Computed values

crystal & symmetry & case & method & result \\
\hline
trigonal rubidium magnesium iron hydride (Rb$_2$MgFeH$_6$) & No. 164 & - & PBEsol & mean atomic volume 14.7 Å^3/atom \\
rhombohedral barium strontium indium iodide (BaSrIn$_2$I$_6$) & No. 146 & - & PBEsol & relative permittivity ε$_r$ (electronic contribution, averaged over directions) 4.436; zero-frequency electronic refractive index (directional average) 2.106 \\
monoclinic tin silicide (SnSi$_3$) & No. 6 & lead-on-tin substitution (site 3 of 3), 1 of 6 replaced & PBEsol & substitution energy E$_{sub}$ 0.68 eV \\
VNi3 & - & (10-10) film, about 8 Å thick & HSEsol & density of states N(E) averaged over approximately E$_F$ ± 0.2 eV 0.371 states/eV per atom \\
trigonal barium vanadium oxide (Ba$_5$V$_5$O$_{14}$) & No. 164 & chromium-on-vanadium substitution (site 2 of 3), 1 of 5 replaced & BEEF-vdW & substitution energy E$_{sub}$ 1.03 eV \\
hexagonal intermetallic TaCu$_2$ & No. 191 & - & SG4 & density of states N(E) averaged over approximately E$_F$ ± 0.4 eV 0.334 states/eV per atom \\
rhombohedral chromium gold fluoride (CrAuF$_6$) & No. 148 & neutral gold monovacancy, periodic cell with 32 atoms & r2SCAN+rVV10 & cell spin magnetic moment 3 μ_B; highest spin moment of any atom 2.219 μ_B \\
MgRhIn2 & Cmcm & (001) surface, 8.4 Å film & HSE06 & density of states N(E) averaged over approximately E$_F$ ± 0.2 eV 0.365 states/eV per atom \\
trigonal sodium hexafluorostannate & No. 162 & neutral tin-on-sodium antisite defect, vs. pure elements, 27 atoms/cell & r2SCAN+D3(BJ) & formation energy 5.36 eV \\
Y2ZnAl & Amm2 & Sn substituting for Zn, 1 in 6 & LDA & density of states N(E) averaged over approximately E$_F$ ± 0.4 eV 1.016 states/eV per atom \\
hexagonal intermetallic HfPdZn$_4$ & No. 191 & neutral boron interstitial, periodic cell with 36 atoms & PBEsol & density of states N(E) averaged over approximately E$_F$ ± 0.4 eV 0.332 states/eV per atom \\
tetragonal titanium selenide (Ti$_5$Se$_4$) & No. 87 & sodium-on-titanium substitution (7-fold site), doped with 10% sodium & r2SCAN & density of states N(E) averaged over approximately E$_F$ ± 0.4 eV 0.748 states/eV per atom \\